Formula	Symmetry	Case	Method	Remark	Heat of formation [eV/atom]	experiment
CdSnNP	P3m1	-	PET-OMat-S (machine-learned potential)	-	0.32	-
orthorhombic Mn-Pt-Pd-Ni compound MnPtPdNi	#47	-	r²SCAN	doubtful: it includes the strain energy of another functional's geometry	-0.37	-
hexagonal Pd-Pt-Bi-Sn compound PdPtBiSn	#187	4/4 superlattice	PBE	-	-0.39	-
monoclinic cesium potassium cadmium antimonide CsK3Cd4Sb4	#10	-	PBE	-	-0.40	-
VMoN2	P-3m1	-	MACE-MPA-0 (machine-learned potential)	-	-0.68	-
rhombohedral Al2AsSb	#160	-	revTPSS	-	-0.23	-
monoclinic Sc2In2AlGaN6	#8	1/1 superlattice	r²SCAN	doubtful: it includes the strain energy of another functional's geometry	-1.01	-
rhombohedral CdMgAsI	#160	-	PBEsol	-	-0.47	-
niobium selenide NbSe2	-	two-dimensional crystal	PBE+D3(BJ)	-	-0.73	-
monoclinic Sn4SSeTe2	#6	-	rev-vdW-DF2	-	-0.38	-
monoclinic copper cobalt nickel germanide CuCoNiGe2	#6	2/2 superlattice	PBE	-	-0.19	-
Cd2ZnSe2Te	Imm2	-	SevenNet-0 (machine-learned potential)	-	-0.59	-
monoclinic lead tin sulfide Pb5SnS6	#12	-	PBEsol	-	-0.53	-
cobalt iodide CoI2	-	two-dimensional crystal	MACE-MPA-0 (machine-learned potential)	doubtful: it includes the strain energy of another functional's geometry	-0.16	-
monoclinic Li2SeO3	#9	-	r²SCAN	doubtful: it includes the strain energy of another functional's geometry	-1.65	Li2SeO3 (phase not stated): formation enthalpy = -1031.8 kJ/mol, or -1.7823 eV/atom (298 K, solution calorimetry)
monoclinic Mg3Zn3SSe5	#8	1/1 superlattice	PBE	-	-0.97	-
monoclinic hafnium titanium tantalum nitride HfTiTa2N4	#10	-	PBE	-	-1.45	-
orthorhombic titanium tungsten molybdenum silicide Ti2WMoSi4	#25	-	PET-MAD-S 1.6 (machine-learned potential)	-	-0.30	-
tetragonal Nb-Ru-Al compound NbRu2Al	#123	-	PBE	-	-0.58	-
hexagonal zirconium molybdenum tungsten nitride Zr2MoWN4	#187	1/1 superlattice	PBEsol	doubtful: it includes the strain energy of another functional's geometry	-1.19	-
CoNi3Al8	C2/m	-	r²SCAN	doubtful: it includes the strain energy of another functional's geometry	-0.40	-
trigonal Sn2S3Se	#156	-	r²SCAN+D3(BJ)	doubtful: it includes the strain energy of another functional's geometry	-0.53	-
cubic CsPbBr3	Pm-3m	-	r²SCAN	-	-1.59	-
ZnCdTe2	P-4m2	-	BLYP	doubtful: it includes the strain energy of another functional's geometry	-0.49	-